DFT results

compound & space group & functional & remark & energy of formation [eV per atom] & expt. \\
\hline
Sc₅CuS₈ & F4̄3m & PBEsol & - & -1.76 & - \\
Be₃Zn₂Se₂Te₃ & R3m & PBEsol & - & -0.46 & - \\
ordered Mg₀.₅Cd₀.₅S & R3m & PET-OMAD-S (machine-learned potential) & - & -1.02 & - \\
Cs₂CoS₂F & P3̄m1 & HSE06 & - & -1.28 & - \\
Au₃NbSe₃Te & R3m & PBEsol & - & -0.29 & - \\
B20 PtAl & - & r2SCAN+rVV10 & - & -1.09 & formation enthalpy = -1.04 eV/atom (298 K) \\
Ni3Se4O2 & R3 & HSE06 & doubtful: it includes the strain energy of another functional's geometry & -0.28 & - \\
BiSb₃Te₄I₄ & P3m1 & HSE06+D3(BJ) & - & -0.43 & - \\